First-principles data

| Compound | System | Method | Remark | Arrhenius activation energy of molecular desorption (250 °C) [eV] | Log10 of the rate constant of molecular desorption in s⁻¹ (150 °C) | Log10 of the rate constant of molecular desorption in s⁻¹ (250 °C) | Log10 of the rate constant of molecular desorption in s⁻¹ (350 °C) |
|---|---|---|---|---|---|---|---|
| amorphous SiO$_2$ with 4.1×10¹⁴ OH/cm² | (cyclopentadienyl)tris(dimethylamido)hafnium adsorbed on a full inhibitor layer of benzotriazole (bound by benzotriazole + OH* → C6H4N3* + H2O; 2.1 per nm²), 1.45 nm² supercell | transition-state theory on HSE06-D3(BJ)//r2SCAN+rVV10 | not checked against measurements; one patch of a glass that a learned potential made; the slab has a lower form; with estimated vibrations | 0.96 | 7.6 | 9.8 | 11.3 |